| compound | space group | theory | remark | magnetic moment [μB per atom] |
|---|---|---|---|---|
| Nb5CdGa3 | P63/mcm | r²SCAN+rVV10 | - | 0.00 |
| Bi2PoTe2 | C2/m | r²SCAN+rVV10 | - | 0.00 |
| VCuSi2 | P21/m | r²SCAN | - | 0.00 |
| NaMn4N4 | I4/m | r²SCAN | - | 0.00 |
| SrAu5Al2As | R3m | GGA-PBEsol | - | 0.00 |
| GaTa3N6 | R-3 | r²SCAN | - | 0.00 |
| Cu5AlSi | P21/m | r²SCAN | - | 0.00 |
| La2YTi2N6 | I4/mmm | r²SCAN | the magnetic order is undecided | 0.05 |
| ScGa2CrSe6 | P21/c | r²SCAN+rVV10 | - | 0.00 |
| sodium niobate | Pna21 | r²SCAN | - | 0.00 |
| Sc12Ni5In | Immm | r²SCAN | - | 0.00 |
| calcium selenate | P2/c | r²SCAN | - | 0.00 |
| SrLa2ZnO5 | I4/mcm | r²SCAN | - | 0.00 |
| WCr2 | I4/mmm | r²SCAN | - | 0.00 |
| Mn2CoIr | P4/mmm | r²SCAN | the magnetic order is undecided | 0.40 |
| Zr2GeN4 | Cmce | r²SCAN | - | 0.00 |